Computed values

a free-standing (011) film of 6 cation layers cut from polar orthorhombic (Pca21) ZrO2, polar axis c, bare
functional: HSE06 on r2SCAN+rVV10 geometries
remark: not checked against measurements
E_rel of the parent crystal (reference: bulk monoclinic P21/c): 62.7 meV per cation